{"formula": "ullmannite-type IrSbSe", "xc": "MACE-MPA-0 (machine-learned potential)", "formation energy per atom [eV atom⁻¹]": -0.46}